formula  system  theory  remark  molecular adsorption energy, E(surface + molecule) − E(surface) − E(molecule) [eV]
amorphous SiO₂ with 4.1×10¹⁴ OH/cm²  MoF6 adsorbed on a full inhibitor layer of ethanol (bound by EtOH + OH* → C2H5O* + H2O; 3.4 per nm²), less one molecule per cell,, 1.45 nm² cell  rev-vdW-DF2//r2SCAN+rVV10  not checked against measurements; one patch of a glass that a learned potential made; the slab has a lower form  -0.27
hydroxylated monoclinic ZrO₂(1̄11) facet bearing 4.5 bridging OH groups per square nanometer  aniline adsorbed, 1.33 nm² cell  ωB97M-V//r2SCAN+rVV10  not checked against measurements; includes a rearrangement of the surface  -1.69
Si(110) covered by a monolayer of hydrogen (one atom bound to each uppermost Si)  AsH3 adsorbed, 1.25 nm² cell  ωB97M-V//r2SCAN+rVV10  not checked against measurements  -0.19
bare Ru(0001)  TiCl4 adsorbed on a full inhibitor layer of (dimethylamino)trimethylsilane (bound by SiMe3(NMe2) → SiC5H14N* + ½ H2; 1.9 per nm²), less one molecule per cell,, 1.57 nm² cell  optB88-vdW//r2SCAN+rVV10  not checked against measurements  -3.15
bare TiN(100)  MoCl5 adsorbed on a full inhibitor layer of CF3COOH (bound by CF3COOH → C2O2F3* + ½ H2; 5.6 per nm²), less one molecule per cell,, 1.78 nm² cell  rev-vdW-DF2//r2SCAN+rVV10  not checked against measurements  -0.35
amorphous Ta₂O₅ with 4.7×10¹⁴ OH/cm²  MoO2Cl2 adsorbed on a full inhibitor layer of (dimethylamino)trimethylsilane (bound by SiMe3(NMe2) + H* → SiC3H9* + C2H7N; 3.9 per nm²), less one molecule per cell,, 1.27 nm² cell  HSE06-D3(BJ)//r2SCAN+rVV10  not checked against measurements; one patch of a glass that a learned potential made; the slab has a lower form  -0.90
clean Co(0001)  pentakis(dimethylamido)tantalum adsorbed, 0.84 nm² cell  RPBE//r2SCAN+rVV10  not checked against measurements; crowded by its periodic images  0.65
clean Mo(110)  1,3-diisopropylimidazol-2-ylidene adsorbed, 1.12 nm² cell  RPBE//r2SCAN+rVV10  not checked against measurements  -1.11